Calculations on the gas-phase ligand exchange Rh(C2H4)2(acac) + SiH2Cl2 → Rh(C2H4)2Cl + SiH2ClOC(CH3)(CHC(CH3)(O)) (acac: acetylacetonate) with ωB97X-D3(BJ) yield a reacting Rh-O bond length in reactant 1 of 2.05 Å, a Mayer bond order of the reacting Rh-O bond in the first reactant of 0.72, a net charge on the Rh atom in reactant 1 by Hirshfeld partitioning of 0.36 e, a reacting Si-Cl bond distance in reactant 2 of 2.04 Å, a second-reactant Mayer bond order for the Si–Cl bond that undergoes reaction of 1.18 and a silicon partial charge in reactant 2 (Hirshfeld scheme) of 0.35 e.